According to GGA-PBE, a neutral N vacancy in HfNbCN (P-6m2) (32-atom cell, from the pure elements) (remark: doubtful: it includes the strain energy of another functional's geometry) has a formation energy E_f of 2.84 eV.